First-principles data

r2SCAN run on CoNi₄Ru₂Si₄ (#156) finished: calculated bandgap energy = 0.00 eV
HSE06 run on Ta₃Co₇MoAl (#156) finished: calculated bandgap energy = 0.00 eV